DFT results

Task: estimate the HSE06 result for AuO6Sr2Y (space group Fm-3m) (using the Ba2YAuO6 cell parameters).
Answer: calculated lowest direct band-gap energy E_dir 3.310 eV

Task: estimate the HSE06 result for CdI6Sn2 (space group C2/m) (under uniaxial strain of +1% in the [100] direction).
Answer: calculated lowest direct band-gap energy E_dir 2.583 eV